Task: estimate the PET-OMAD-S (machine-learned potential) result for BaGa₂Au₃ in P-3m1.
Answer: θD^el 165.5 K

Q: What does r2SCAN+rVV10 give for Mo3ReS8 in Cm (remark: doubtful: it includes the strain energy of another functional's geometry)?
A: The ΔEf is -0.9 eV per atom.

Q: What does MACE-MPA-0 (machine-learned potential) give for Sn₂SiGeS₄Se₄ in C2?
A: The atomic volume is 29 Å³/atom.

Q: What does PBE give for the (110) face of B2 TiZn in Pm-3m (6.6-Å-thick slab) (remark: doubtful: it includes the strain energy of another functional's geometry)?
A: The surface formation energy is 1.8 J m-2.

Q: What does PBEsol give for scheelite-type AgReO₄ (remark: doubtful)?
A: The theoretical Eg is 1.8 eV.

Q: What does r2SCAN give for a Sb dopant on a Pb site (next to 13 Li and 1 Pb) in Li₇Pb₂ in Cmmm (site fraction 1/8)?
A: The ΔE_sub is -1.2 eV.

Q: What does PBEsol give for the (11-20) face of BeZn₂S₃ in P3m1 (5.5-Å-thick slab)?
A: The theoretical Eg is 2.3 eV.

Task: estimate the PBE result for a (100) film of InBi (~10 Å thick, outermost Bi replaced by Sb).
Answer: electronic DOS in a window of about ±0.2 eV centered on the Fermi energy 0.345 states/eV per atom

Q: What does PBEsol+D3(BJ) give for the (11-20) face of RbAsF₆ in R-3 (11.4-Å-thick slab)?
A: The IP is 9.4 eV.

Q: What does LDA give for Ga₃AsSb₂ in P3m1 (remark: doubtful)?
A: The electronic DOS in a window of about ±0.2 eV centered on the Fermi energy is 0.036 states/eV per atom.

Q: What does LDA give for the (11-20) surface of Ag2In in R3m (6.1 Å film) (remark: doubtful)?
A: The electronic DOS in a window of about ±0.2 eV centered on the Fermi energy is 0.410 states/eV per atom.

Task: estimate the LDA result for P substituting for Se in PdSe2 in Pa-3 (1 in 16).
Answer: electronic DOS in a window of about ±0.4 eV centered on the Fermi energy 0.544 states/eV per atom